First-principles data

Within PBEsol, B substituting for Ge (site 3 of 10) in Sn2Ge5 (Cm) (1 in 30) is found to have an average DOS within approximately ±0.4 eV of the Fermi level of 0.111 states/eV per atom.

Within HISS, AlTi₅Sb₂ (I4/mcm) is found to have an average DOS within approximately ±0.4 eV of the Fermi level of 0.498 states/eV per atom.

Within HSE06+D3(BJ), Bi on the Te site (Bi_{Te}) (site 3 of 4) in SnHfTe₄ (P3m1) (1 in every 16 substituted) is found to have an average DOS within approximately ±0.4 eV of the Fermi level of 0.280 states/eV per atom.

A neutral La monovacancy (V_{La}) (5-fold site) in Pt₂La₃ (R3̄) (cell size N_atoms = 30) was studied in optB88-vdW (remark: doubtful: a label or description may not fit the structure that was computed), where its average DOS within approximately ±0.4 eV of the Fermi level equals 0.878 states/eV per atom.